First-principles data

Compound, Symmetry, Method, Bulk modulus B [GPa]
Ru4Co2NiAl7, C2/m, DFT (PBEsol), 205
Li2CdGeS4, I-42m, PET-MAD-S 1.6 (machine-learned potential), 44